Relaxed structures from a DFT study of these cases:
- a 2-atom Mn cluster on bare TiC(100)
- a single Mn adatom on bare TiC(100)
- a 3-atom Mn cluster on bare TiC(100)
- a 4-atom Mn cluster on bare TiC(100)
- a 5-atom Mn cluster on bare TiC(100)
- a 6-atom Mn cluster on bare TiC(100)

They can include metastable forms and reference structures, such as a clean host or a free molecule. Learned potentials proposed many of the starting structures, and made any amorphous part.

A slab (C52Mn5Ti52, net moment 15.8 μB), relaxed in r2SCAN+rVV10 with the first 52 atoms held:
109
Lattice="11.0156 0 0 0 11.0156 0 0 0 25" pbc="T T F"
C 0 0 2
Ti 2.118 0.424 2
C 4.237 0.847 2
Ti 6.355 1.271 2
C 8.474 1.695 2
Ti 10.592 2.118 2
C 1.695 2.542 2
Ti 3.813 2.966 2
C 5.932 3.389 2
Ti 8.05 3.813 2
C 10.168 4.237 2
Ti 1.271 4.66 2
C 3.389 5.084 2
Ti 5.508 5.508 2
C 7.626 5.932 2
Ti 9.745 6.355 2
C 0.847 6.779 2
Ti 2.966 7.202 2
C 5.084 7.626 2
Ti 7.202 8.05 2
C 9.321 8.474 2
Ti 0.424 8.897 2
C 2.542 9.321 2
Ti 4.66 9.745 2
C 6.779 10.168 2
Ti 8.897 10.592 2
Ti 0 0 4.16
C 2.118 0.424 4.16
Ti 4.237 0.847 4.16
C 6.355 1.271 4.16
Ti 8.474 1.695 4.16
C 10.592 2.118 4.16
Ti 1.695 2.542 4.16
C 3.813 2.966 4.16
Ti 5.932 3.389 4.16
C 8.05 3.813 4.16
Ti 10.168 4.237 4.16
C 1.271 4.66 4.16
Ti 3.389 5.084 4.16
C 5.508 5.508 4.16
Ti 7.626 5.932 4.16
C 9.745 6.355 4.16
Ti 0.847 6.779 4.16
C 2.966 7.202 4.16
Ti 5.084 7.626 4.16
C 7.202 8.05 4.16
Ti 9.321 8.474 4.16
C 0.424 8.897 4.16
Ti 2.542 9.321 4.16
C 4.66 9.745 4.16
Ti 6.779 10.168 4.16
C 8.897 10.592 4.16
C 0.009 0.002 6.323
Ti 2.122 0.427 6.288
C 4.24 0.851 6.33
Ti 6.347 1.277 6.284
C 8.472 1.704 6.323
Ti 10.598 2.127 6.284
C 1.691 2.546 6.33
Ti 3.815 2.969 6.293
C 5.928 3.385 6.33
Ti 8.047 3.816 6.288
C 10.172 4.234 6.33
Ti 1.274 4.659 6.293
C 3.389 5.084 6.32
Ti 5.505 5.509 6.293
C 7.622 5.935 6.33
Ti 9.748 6.352 6.288
C 0.851 6.783 6.331
Ti 2.964 7.199 6.293
C 5.088 7.623 6.33
Ti 7.197 8.041 6.284
C 9.323 8.464 6.323
Ti 0.432 8.892 6.284
C 2.539 9.317 6.33
Ti 4.657 9.742 6.288
C 6.77 10.166 6.323
Ti 8.897 10.592 6.306
Ti 0.061 0.012 8.381
Ti 4.212 0.853 8.399
Ti 8.461 1.756 8.381
Ti 1.72 2.56 8.403
Ti 5.914 3.415 8.403
Ti 10.174 4.261 8.399
Ti 3.389 5.084 8.394
Ti 7.621 5.907 8.399
Ti 0.865 6.753 8.403
Ti 5.058 7.608 8.403
Ti 9.333 8.413 8.381
Ti 2.567 9.316 8.399
Ti 6.718 10.156 8.381
C 8.897 10.592 8.42
C 2.137 0.43 8.498
C 3.803 2.973 8.508
C 8.044 3.832 8.498
C 1.278 4.671 8.508
C 5.5 5.498 8.508
C 9.751 6.336 8.498
C 2.976 7.195 8.508
C 4.641 9.739 8.498
C 6.334 1.286 8.621
C 10.607 2.139 8.621
C 7.188 8.029 8.621
C 0.445 8.883 8.621
Mn 8.897 10.592 10.28
Mn 6.884 0.919 10.586
Mn 10.24 1.59 10.586
Mn 7.554 8.579 10.586
Mn 10.911 9.249 10.586

A slab (C52Mn5Ti52, net moment 4.8 μB), relaxed in r2SCAN+rVV10 with the first 52 atoms held:
109
Lattice="11.0156 0 0 0 11.0156 0 0 0 25" pbc="T T F"
C 0 0 2
Ti 2.118 0.424 2
C 4.237 0.847 2
Ti 6.355 1.271 2
C 8.474 1.695 2
Ti 10.592 2.118 2
C 1.695 2.542 2
Ti 3.813 2.966 2
C 5.932 3.389 2
Ti 8.05 3.813 2
C 10.168 4.237 2
Ti 1.271 4.66 2
C 3.389 5.084 2
Ti 5.508 5.508 2
C 7.626 5.932 2
Ti 9.745 6.355 2
C 0.847 6.779 2
Ti 2.966 7.202 2
C 5.084 7.626 2
Ti 7.202 8.05 2
C 9.321 8.474 2
Ti 0.424 8.897 2
C 2.542 9.321 2
Ti 4.66 9.745 2
C 6.779 10.168 2
Ti 8.897 10.592 2
Ti 0 0 4.16
C 2.118 0.424 4.16
Ti 4.237 0.847 4.16
C 6.355 1.271 4.16
Ti 8.474 1.695 4.16
C 10.592 2.118 4.16
Ti 1.695 2.542 4.16
C 3.813 2.966 4.16
Ti 5.932 3.389 4.16
C 8.05 3.813 4.16
Ti 10.168 4.237 4.16
C 1.271 4.66 4.16
Ti 3.389 5.084 4.16
C 5.508 5.508 4.16
Ti 7.626 5.932 4.16
C 9.745 6.355 4.16
Ti 0.847 6.779 4.16
C 2.966 7.202 4.16
Ti 5.084 7.626 4.16
C 7.202 8.05 4.16
Ti 9.321 8.474 4.16
C 0.424 8.897 4.16
Ti 2.542 9.321 4.16
C 4.66 9.745 4.16
Ti 6.779 10.168 4.16
C 8.897 10.592 4.16
C 11.014 0 6.329
Ti 2.116 0.426 6.292
C 4.233 0.848 6.335
Ti 6.351 1.286 6.293
C 8.477 1.697 6.335
Ti 10.597 2.123 6.291
C 1.691 2.544 6.317
Ti 3.807 2.969 6.29
C 5.93 3.389 6.324
Ti 8.054 3.815 6.289
C 10.171 4.24 6.317
Ti 1.271 4.66 6.288
C 3.387 5.081 6.317
Ti 5.504 5.506 6.289
C 7.627 5.932 6.324
Ti 9.751 6.352 6.29
C 0.851 6.777 6.317
Ti 2.961 7.197 6.291
C 5.081 7.623 6.335
Ti 7.207 8.035 6.293
C 9.325 8.473 6.335
Ti 0.426 8.895 6.292
C 2.544 9.32 6.329
Ti 4.643 9.74 6.295
C 6.779 10.168 6.324
Ti 8.915 10.596 6.295
Ti 6.779 10.168 8.327
Ti 0.031 0.011 8.403
Ti 4.178 0.884 8.41
Ti 8.515 1.75 8.409
Ti 1.685 2.555 8.393
Ti 5.919 3.425 8.392
Ti 10.182 4.247 8.393
Ti 3.376 5.074 8.393
Ti 7.638 5.896 8.392
Ti 0.857 6.766 8.393
Ti 5.043 7.571 8.409
Ti 9.38 8.437 8.41
Ti 2.511 9.31 8.403
C 2.105 0.431 8.502
C 6.348 1.306 8.549
C 10.599 2.133 8.503
C 3.797 2.972 8.504
C 8.059 3.825 8.502
C 1.271 4.66 8.498
C 5.499 5.496 8.501
C 9.76 6.349 8.504
C 2.959 7.188 8.502
C 7.209 8.015 8.549
C 0.437 8.889 8.502
C 4.631 9.739 8.575
C 8.927 10.598 8.575
Mn 6.4 1.034 10.475
Mn 7.158 8.287 10.475
Mn 5.074 9.825 10.495
Mn 8.483 10.511 10.495
Mn 6.779 10.168 12.457

A slab (C52Mn5Ti52, net moment 15.6 μB), relaxed in RPBE with the first 52 atoms held:
109
Lattice="11.0156 0 0 0 11.0156 0 0 0 25" pbc="T T F"
C 0 0 2
Ti 2.118 0.424 2
C 4.237 0.847 2
Ti 6.355 1.271 2
C 8.474 1.695 2
Ti 10.592 2.118 2
C 1.695 2.542 2
Ti 3.813 2.966 2
C 5.932 3.389 2
Ti 8.05 3.813 2
C 10.168 4.237 2
Ti 1.271 4.66 2
C 3.389 5.084 2
Ti 5.508 5.508 2
C 7.626 5.932 2
Ti 9.745 6.355 2
C 0.847 6.779 2
Ti 2.966 7.202 2
C 5.084 7.626 2
Ti 7.202 8.05 2
C 9.321 8.474 2
Ti 0.424 8.897 2
C 2.542 9.321 2
Ti 4.66 9.745 2
C 6.779 10.168 2
Ti 8.897 10.592 2
Ti 0 0 4.16
C 2.118 0.424 4.16
Ti 4.237 0.847 4.16
C 6.355 1.271 4.16
Ti 8.474 1.695 4.16
C 10.592 2.118 4.16
Ti 1.695 2.542 4.16
C 3.813 2.966 4.16
Ti 5.932 3.389 4.16
C 8.05 3.813 4.16
Ti 10.168 4.237 4.16
C 1.271 4.66 4.16
Ti 3.389 5.084 4.16
C 5.508 5.508 4.16
Ti 7.626 5.932 4.16
C 9.745 6.355 4.16
Ti 0.847 6.779 4.16
C 2.966 7.202 4.16
Ti 5.084 7.626 4.16
C 7.202 8.05 4.16
Ti 9.321 8.474 4.16
C 0.424 8.897 4.16
Ti 2.542 9.321 4.16
C 4.66 9.745 4.16
Ti 6.779 10.168 4.16
C 8.897 10.592 4.16
Ti 2.123 0.427 6.316
Ti 6.347 1.277 6.309
Ti 10.598 2.127 6.309
Ti 3.815 2.968 6.321
Ti 8.047 3.817 6.316
Ti 1.274 4.658 6.321
C 3.389 5.084 6.347
Ti 5.505 5.51 6.321
Ti 9.748 6.351 6.316
Ti 2.964 7.2 6.321
Ti 7.197 8.042 6.309
Ti 0.432 8.891 6.309
Ti 4.656 9.741 6.316
Ti 8.897 10.592 6.331
C 0.01 0.003 6.351
C 4.24 0.851 6.359
C 8.471 1.705 6.351
C 1.691 2.545 6.36
C 5.928 3.385 6.36
C 10.172 4.233 6.359
C 7.622 5.935 6.359
C 0.851 6.783 6.36
C 5.088 7.623 6.36
C 9.323 8.463 6.351
C 2.539 9.317 6.359
C 6.768 10.166 6.351
Ti 0.068 0.014 8.436
Ti 8.46 1.763 8.436
Ti 3.389 5.084 8.445
Ti 9.335 8.405 8.436
Ti 6.711 10.155 8.436
Ti 4.213 0.853 8.456
Ti 1.722 2.561 8.461
Ti 5.913 3.417 8.461
Ti 10.174 4.261 8.456
Ti 7.621 5.907 8.456
Ti 0.866 6.751 8.461
Ti 5.056 7.607 8.461
Ti 2.566 9.315 8.456
C 8.897 10.592 8.46
C 2.141 0.43 8.566
C 3.802 2.974 8.577
C 8.043 3.835 8.566
C 1.279 4.671 8.577
C 5.5 5.497 8.577
C 9.751 6.333 8.566
C 2.976 7.194 8.577
C 4.638 9.738 8.566
C 6.337 1.284 8.726
C 10.605 2.136 8.726
C 7.189 8.032 8.726
C 0.441 8.884 8.726
Mn 8.897 10.592 10.278
Mn 6.936 0.886 10.658
Mn 10.207 1.538 10.658
Mn 7.587 8.63 10.658
Mn 10.859 9.282 10.658

A slab (C52Mn5Ti52, net moment 14.7 μB), relaxed in PBEsol with the first 52 atoms held:
109
Lattice="11.0156 0 0 0 11.0156 0 0 0 25" pbc="T T F"
C 0 0 2
Ti 2.118 0.424 2
C 4.237 0.847 2
Ti 6.355 1.271 2
C 8.474 1.695 2
Ti 10.592 2.118 2
C 1.695 2.542 2
Ti 3.813 2.966 2
C 5.932 3.389 2
Ti 8.05 3.813 2
C 10.168 4.237 2
Ti 1.271 4.66 2
C 3.389 5.084 2
Ti 5.508 5.508 2
C 7.626 5.932 2
Ti 9.745 6.355 2
C 0.847 6.779 2
Ti 2.966 7.202 2
C 5.084 7.626 2
Ti 7.202 8.05 2
C 9.321 8.474 2
Ti 0.424 8.897 2
C 2.542 9.321 2
Ti 4.66 9.745 2
C 6.779 10.168 2
Ti 8.897 10.592 2
Ti 0 0 4.16
C 2.118 0.424 4.16
Ti 4.237 0.847 4.16
C 6.355 1.271 4.16
Ti 8.474 1.695 4.16
C 10.592 2.118 4.16
Ti 1.695 2.542 4.16
C 3.813 2.966 4.16
Ti 5.932 3.389 4.16
C 8.05 3.813 4.16
Ti 10.168 4.237 4.16
C 1.271 4.66 4.16
Ti 3.389 5.084 4.16
C 5.508 5.508 4.16
Ti 7.626 5.932 4.16
C 9.745 6.355 4.16
Ti 0.847 6.779 4.16
C 2.966 7.202 4.16
Ti 5.084 7.626 4.16
C 7.202 8.05 4.16
Ti 9.321 8.474 4.16
C 0.424 8.897 4.16
Ti 2.542 9.321 4.16
C 4.66 9.745 4.16
Ti 6.779 10.168 4.16
C 8.897 10.592 4.16
C 0.013 0.003 6.289
Ti 2.126 0.427 6.267
C 4.24 0.852 6.307
Ti 6.345 1.278 6.269
C 8.471 1.708 6.289
Ti 10.599 2.129 6.269
C 1.692 2.546 6.308
Ti 3.816 2.969 6.275
C 5.928 3.386 6.308
Ti 8.046 3.821 6.267
C 10.172 4.234 6.307
Ti 1.274 4.658 6.276
C 3.389 5.084 6.296
Ti 5.505 5.51 6.275
C 7.622 5.935 6.307
Ti 9.748 6.348 6.267
C 0.851 6.782 6.308
Ti 2.963 7.199 6.275
C 5.087 7.622 6.308
Ti 7.195 8.039 6.269
C 9.323 8.46 6.289
Ti 0.434 8.89 6.269
C 2.539 9.317 6.307
Ti 4.653 9.741 6.267
C 6.765 10.166 6.289
Ti 8.897 10.592 6.265
Ti 0.072 0.014 8.329
Ti 8.459 1.766 8.329
Ti 9.335 8.402 8.329
Ti 6.707 10.154 8.329
C 8.897 10.592 8.331
Ti 4.212 0.852 8.364
Ti 1.724 2.559 8.368
Ti 5.914 3.419 8.368
Ti 10.172 4.261 8.364
Ti 3.389 5.084 8.352
Ti 7.622 5.907 8.364
Ti 0.865 6.749 8.368
Ti 5.054 7.609 8.368
Ti 2.567 9.317 8.364
C 2.142 0.431 8.462
C 3.804 2.973 8.473
C 8.043 3.837 8.462
C 1.279 4.669 8.473
C 5.5 5.499 8.473
C 9.752 6.332 8.462
C 2.974 7.195 8.473
C 4.637 9.738 8.462
C 6.343 1.281 8.604
C 10.602 2.13 8.604
C 7.193 8.038 8.604
C 0.435 8.887 8.604
Mn 8.897 10.592 10.101
Mn 6.994 0.848 10.445
Mn 10.169 1.479 10.445
Mn 7.626 8.689 10.445
Mn 10.8 9.32 10.445

A slab (C52Mn5Ti52, net moment 4.8 μB), relaxed in RPBE with the first 52 atoms held:
109
Lattice="11.0156 0 0 0 11.0156 0 0 0 25" pbc="T T F"
C 0 0 2
Ti 2.118 0.424 2
C 4.237 0.847 2
Ti 6.355 1.271 2
C 8.474 1.695 2
Ti 10.592 2.118 2
C 1.695 2.542 2
Ti 3.813 2.966 2
C 5.932 3.389 2
Ti 8.05 3.813 2
C 10.168 4.237 2
Ti 1.271 4.66 2
C 3.389 5.084 2
Ti 5.508 5.508 2
C 7.626 5.932 2
Ti 9.745 6.355 2
C 0.847 6.779 2
Ti 2.966 7.202 2
C 5.084 7.626 2
Ti 7.202 8.05 2
C 9.321 8.474 2
Ti 0.424 8.897 2
C 2.542 9.321 2
Ti 4.66 9.745 2
C 6.779 10.168 2
Ti 8.897 10.592 2
Ti 0 0 4.16
C 2.118 0.424 4.16
Ti 4.237 0.847 4.16
C 6.355 1.271 4.16
Ti 8.474 1.695 4.16
C 10.592 2.118 4.16
Ti 1.695 2.542 4.16
C 3.813 2.966 4.16
Ti 5.932 3.389 4.16
C 8.05 3.813 4.16
Ti 10.168 4.237 4.16
C 1.271 4.66 4.16
Ti 3.389 5.084 4.16
C 5.508 5.508 4.16
Ti 7.626 5.932 4.16
C 9.745 6.355 4.16
Ti 0.847 6.779 4.16
C 2.966 7.202 4.16
Ti 5.084 7.626 4.16
C 7.202 8.05 4.16
Ti 9.321 8.474 4.16
C 0.424 8.897 4.16
Ti 2.542 9.321 4.16
C 4.66 9.745 4.16
Ti 6.779 10.168 4.16
C 8.897 10.592 4.16
Ti 2.116 0.425 6.319
Ti 6.351 1.286 6.319
Ti 10.596 2.122 6.318
C 1.692 2.544 6.344
Ti 3.808 2.969 6.316
Ti 8.053 3.814 6.315
C 10.171 4.24 6.344
Ti 1.271 4.66 6.312
C 3.387 5.081 6.344
Ti 5.505 5.507 6.315
Ti 9.75 6.352 6.316
C 0.85 6.777 6.344
Ti 2.962 7.199 6.318
Ti 7.206 8.035 6.319
Ti 0.426 8.896 6.319
Ti 4.644 9.741 6.319
C 6.779 10.168 6.341
Ti 8.913 10.596 6.319
C 11.014 0 6.36
C 4.232 0.847 6.367
C 8.476 1.697 6.366
C 5.93 3.389 6.354
C 7.627 5.932 6.354
C 5.082 7.624 6.366
C 9.325 8.473 6.367
C 2.544 9.321 6.36
Ti 1.685 2.557 8.443
Ti 5.918 3.429 8.447
Ti 10.183 4.246 8.443
Ti 3.375 5.075 8.443
Ti 7.64 5.891 8.447
Ti 0.857 6.764 8.443
Ti 6.779 10.168 8.365
Ti 0.033 0.012 8.46
Ti 4.174 0.887 8.47
Ti 8.518 1.754 8.469
Ti 5.04 7.567 8.469
Ti 9.384 8.434 8.47
Ti 2.509 9.309 8.46
C 2.103 0.432 8.575
C 6.348 1.304 8.631
C 10.6 2.133 8.573
C 3.798 2.973 8.575
C 8.058 3.825 8.576
C 1.271 4.66 8.571
C 5.499 5.496 8.576
C 9.76 6.348 8.575
C 2.958 7.188 8.573
C 7.209 8.017 8.631
C 0.439 8.889 8.575
C 4.634 9.74 8.675
C 8.923 10.597 8.675
Mn 6.417 0.951 10.504
Mn 7.141 8.37 10.504
Mn 5.173 9.845 10.541
Mn 8.385 10.491 10.541
Mn 6.779 10.168 12.539

A slab (C52Mn5Ti52, net moment 4.7 μB), relaxed in PBEsol with the first 52 atoms held:
109
Lattice="11.0156 0 0 0 11.0156 0 0 0 25" pbc="T T F"
C 0 0 2
Ti 2.118 0.424 2
C 4.237 0.847 2
Ti 6.355 1.271 2
C 8.474 1.695 2
Ti 10.592 2.118 2
C 1.695 2.542 2
Ti 3.813 2.966 2
C 5.932 3.389 2
Ti 8.05 3.813 2
C 10.168 4.237 2
Ti 1.271 4.66 2
C 3.389 5.084 2
Ti 5.508 5.508 2
C 7.626 5.932 2
Ti 9.745 6.355 2
C 0.847 6.779 2
Ti 2.966 7.202 2
C 5.084 7.626 2
Ti 7.202 8.05 2
C 9.321 8.474 2
Ti 0.424 8.897 2
C 2.542 9.321 2
Ti 4.66 9.745 2
C 6.779 10.168 2
Ti 8.897 10.592 2
Ti 0 0 4.16
C 2.118 0.424 4.16
Ti 4.237 0.847 4.16
C 6.355 1.271 4.16
Ti 8.474 1.695 4.16
C 10.592 2.118 4.16
Ti 1.695 2.542 4.16
C 3.813 2.966 4.16
Ti 5.932 3.389 4.16
C 8.05 3.813 4.16
Ti 10.168 4.237 4.16
C 1.271 4.66 4.16
Ti 3.389 5.084 4.16
C 5.508 5.508 4.16
Ti 7.626 5.932 4.16
C 9.745 6.355 4.16
Ti 0.847 6.779 4.16
C 2.966 7.202 4.16
Ti 5.084 7.626 4.16
C 7.202 8.05 4.16
Ti 9.321 8.474 4.16
C 0.424 8.897 4.16
Ti 2.542 9.321 4.16
C 4.66 9.745 4.16
Ti 6.779 10.168 4.16
C 8.897 10.592 4.16
C 0 0.001 6.306
Ti 2.117 0.425 6.271
C 4.231 0.848 6.313
Ti 6.352 1.286 6.271
C 8.477 1.699 6.312
Ti 10.596 2.123 6.271
C 1.692 2.544 6.293
Ti 3.808 2.97 6.27
C 5.93 3.39 6.303
Ti 8.053 3.815 6.269
C 10.17 4.24 6.292
Ti 1.271 4.66 6.266
C 3.387 5.081 6.292
Ti 5.504 5.506 6.269
C 7.628 5.931 6.303
Ti 9.75 6.351 6.27
C 0.85 6.777 6.293
Ti 2.961 7.198 6.271
C 5.08 7.622 6.312
Ti 7.206 8.035 6.271
C 9.327 8.472 6.312
Ti 0.425 8.896 6.271
C 2.542 9.32 6.306
Ti 4.646 9.741 6.272
C 6.779 10.168 6.254
Ti 8.912 10.596 6.272
Ti 6.779 10.168 8.248
Ti 1.685 2.558 8.348
Ti 10.184 4.247 8.348
Ti 3.374 5.074 8.348
Ti 0.857 6.763 8.348
Ti 0.038 0.014 8.364
Ti 4.171 0.889 8.376
Ti 8.519 1.758 8.375
Ti 5.917 3.432 8.357
Ti 7.641 5.889 8.357
Ti 5.038 7.563 8.375
Ti 9.387 8.432 8.376
Ti 2.504 9.306 8.364
C 2.102 0.431 8.469
C 6.349 1.301 8.518
C 10.599 2.132 8.467
C 3.799 2.972 8.47
C 8.058 3.827 8.473
C 1.271 4.66 8.463
C 5.5 5.494 8.473
C 9.759 6.349 8.47
C 2.959 7.189 8.467
C 7.209 8.02 8.518
C 0.44 8.89 8.469
C 4.631 9.739 8.554
C 8.927 10.598 8.554
Mn 6.45 0.79 10.291
Mn 7.108 8.531 10.291
Mn 5.262 9.863 10.319
Mn 8.296 10.474 10.319
Mn 6.779 10.168 12.26

A slab (C52Mn6Ti52, net moment 9.7 μB), relaxed in r2SCAN+rVV10 with the first 52 atoms held:
110
Lattice="11.0156 0 0 0 11.0156 0 0 0 25" pbc="T T F"
C 0 0 2
Ti 2.118 0.424 2
C 4.237 0.847 2
Ti 6.355 1.271 2
C 8.474 1.695 2
Ti 10.592 2.118 2
C 1.695 2.542 2
Ti 3.813 2.966 2
C 5.932 3.389 2
Ti 8.05 3.813 2
C 10.168 4.237 2
Ti 1.271 4.66 2
C 3.389 5.084 2
Ti 5.508 5.508 2
C 7.626 5.932 2
Ti 9.745 6.355 2
C 0.847 6.779 2
Ti 2.966 7.202 2
C 5.084 7.626 2
Ti 7.202 8.05 2
C 9.321 8.474 2
Ti 0.424 8.897 2
C 2.542 9.321 2
Ti 4.66 9.745 2
C 6.779 10.168 2
Ti 8.897 10.592 2
Ti 0 0 4.16
C 2.118 0.424 4.16
Ti 4.237 0.847 4.16
C 6.355 1.271 4.16
Ti 8.474 1.695 4.16
C 10.592 2.118 4.16
Ti 1.695 2.542 4.16
C 3.813 2.966 4.16
Ti 5.932 3.389 4.16
C 8.05 3.813 4.16
Ti 10.168 4.237 4.16
C 1.271 4.66 4.16
Ti 3.389 5.084 4.16
C 5.508 5.508 4.16
Ti 7.626 5.932 4.16
C 9.745 6.355 4.16
Ti 0.847 6.779 4.16
C 2.966 7.202 4.16
Ti 5.084 7.626 4.16
C 7.202 8.05 4.16
Ti 9.321 8.474 4.16
C 0.424 8.897 4.16
Ti 2.542 9.321 4.16
C 4.66 9.745 4.16
Ti 6.779 10.168 4.16
C 8.897 10.592 4.16
Ti 2.11 0.42 6.285
C 4.229 0.846 6.312
Ti 6.367 1.273 6.298
C 8.482 1.696 6.324
Ti 10.595 2.121 6.29
C 1.697 2.544 6.339
Ti 3.805 2.977 6.288
C 5.932 3.401 6.327
Ti 8.054 3.824 6.281
C 10.163 4.241 6.331
Ti 1.27 4.667 6.289
C 3.386 5.082 6.331
Ti 5.507 5.511 6.288
C 7.63 5.928 6.33
Ti 9.746 6.353 6.291
C 0.846 6.777 6.322
Ti 2.963 7.2 6.29
C 5.082 7.628 6.33
Ti 7.206 8.047 6.288
C 9.324 8.478 6.333
Ti 0.421 8.894 6.295
C 2.543 9.319 6.34
Ti 4.657 9.732 6.288
C 6.785 10.158 6.328
Ti 8.902 10.584 6.283
C -0.001 11.012 6.339
Ti 4.232 0.846 8.325
C 6.355 1.271 8.421
Ti 8.529 1.709 8.375
Ti 1.662 2.58 8.401
Ti 5.921 3.455 8.391
Ti 10.188 4.257 8.402
Ti 3.374 5.116 8.404
Ti 7.631 5.957 8.401
Ti 0.843 6.774 8.396
Ti 5.084 7.596 8.398
Ti 9.335 8.443 8.404
Ti 2.52 9.271 8.406
Ti 6.793 10.103 8.394
Ti 0 11.006 8.406
C 10.604 2.131 8.49
C 1.26 4.669 8.504
C 5.503 5.529 8.495
C 9.751 6.365 8.504
C 2.959 7.192 8.505
C 7.211 8.027 8.497
C 0.429 8.881 8.503
C 2.092 0.417 8.575
C 3.805 2.995 8.611
C 8.063 3.834 8.634
C 4.664 9.716 8.608
C 8.918 10.578 8.632
Mn 6.299 1.258 10.3
Mn 2.432 0.493 10.539
Mn 4.186 2.495 10.546
Mn 4.816 10.324 10.544
Mn 7.72 3.267 10.591
Mn 8.39 10.976 10.594

A slab (C52Mn6Ti52, net moment 9.5 μB), relaxed in r2SCAN+rVV10 with the first 52 atoms held:
110
Lattice="11.0156 0 0 0 11.0156 0 0 0 25" pbc="T T F"
C 0 0 2
Ti 2.118 0.424 2
C 4.237 0.847 2
Ti 6.355 1.271 2
C 8.474 1.695 2
Ti 10.592 2.118 2
C 1.695 2.542 2
Ti 3.813 2.966 2
C 5.932 3.389 2
Ti 8.05 3.813 2
C 10.168 4.237 2
Ti 1.271 4.66 2
C 3.389 5.084 2
Ti 5.508 5.508 2
C 7.626 5.932 2
Ti 9.745 6.355 2
C 0.847 6.779 2
Ti 2.966 7.202 2
C 5.084 7.626 2
Ti 7.202 8.05 2
C 9.321 8.474 2
Ti 0.424 8.897 2
C 2.542 9.321 2
Ti 4.66 9.745 2
C 6.779 10.168 2
Ti 8.897 10.592 2
Ti 0 0 4.16
C 2.118 0.424 4.16
Ti 4.237 0.847 4.16
C 6.355 1.271 4.16
Ti 8.474 1.695 4.16
C 10.592 2.118 4.16
Ti 1.695 2.542 4.16
C 3.813 2.966 4.16
Ti 5.932 3.389 4.16
C 8.05 3.813 4.16
Ti 10.168 4.237 4.16
C 1.271 4.66 4.16
Ti 3.389 5.084 4.16
C 5.508 5.508 4.16
Ti 7.626 5.932 4.16
C 9.745 6.355 4.16
Ti 0.847 6.779 4.16
C 2.966 7.202 4.16
Ti 5.084 7.626 4.16
C 7.202 8.05 4.16
Ti 9.321 8.474 4.16
C 0.424 8.897 4.16
Ti 2.542 9.321 4.16
C 4.66 9.745 4.16
Ti 6.779 10.168 4.16
C 8.897 10.592 4.16
Ti 2.117 0.423 6.29
C 4.225 0.847 6.33
Ti 6.353 1.281 6.299
C 8.484 1.7 6.331
Ti 10.594 2.121 6.29
C 1.698 2.546 6.33
Ti 3.801 2.969 6.282
C 5.929 3.397 6.323
Ti 8.059 3.818 6.283
C 10.164 4.24 6.331
Ti 1.273 4.662 6.291
C 3.384 5.078 6.329
Ti 5.504 5.512 6.285
C 7.63 5.931 6.336
Ti 9.75 6.353 6.292
C 0.849 6.778 6.321
Ti 2.959 7.202 6.289
C 5.081 7.628 6.336
Ti 7.206 8.043 6.289
C 9.324 8.476 6.338
Ti 0.426 8.896 6.291
C 2.545 9.318 6.331
Ti 4.648 9.738 6.286
C 6.78 10.163 6.313
Ti 8.911 10.59 6.285
C 11.013 11.013 6.331
Ti 6.781 10.165 8.329
Ti 0.029 0 8.401
Ti 4.172 0.836 8.403
C 6.354 1.273 8.427
Ti 8.538 1.711 8.406
Ti 1.669 2.546 8.4
Ti 5.916 3.444 8.369
Ti 10.198 4.252 8.403
Ti 3.368 5.104 8.398
Ti 7.635 5.931 8.401
Ti 0.852 6.775 8.393
Ti 5.047 7.594 8.398
Ti 9.371 8.452 8.403
Ti 2.512 9.305 8.405
C 2.097 0.42 8.5
C 10.614 2.128 8.5
C 1.262 4.667 8.507
C 5.495 5.519 8.496
C 9.761 6.362 8.509
C 2.957 7.192 8.505
C 0.435 8.892 8.505
C 3.789 2.981 8.623
C 8.066 3.836 8.619
C 7.209 8.022 8.555
C 4.631 9.735 8.614
C 8.927 10.594 8.614
Mn 6.364 1.247 10.318
Mn 7.146 8.301 10.525
Mn 4.359 2.684 10.591
Mn 7.639 3.362 10.595
Mn 5.178 10.103 10.554
Mn 8.282 10.719 10.553
